Computed values

1. titanium(IV) oxide(B) in C2/m, No. 12: GGA-PBEsol minimum distance from Ti to any other atom 1.768 Å